1. NaLi3MnN3 (sodium lithium manganese nitride) (space group R-3): r²SCAN + SOC Mn orbital moment for magnetization along the c axis -0.013 μB, m_orb(Mn) for M ∥ a -0.015 μB